Simulation summary

At the r2SCAN level, substitutional Cd (CdNa) in Na in Im-3m (1 of 32 replaced) shows a ΔE_sub of 0.03 eV.